HgCd2S3 (Cc), (101) surface by r2SCAN+rVV10 -> VBM depth below vacuum (semi-local functional) 6.01 eV, depth of the conduction band minimum below the vacuum level in semilocal DFT 5.07 eV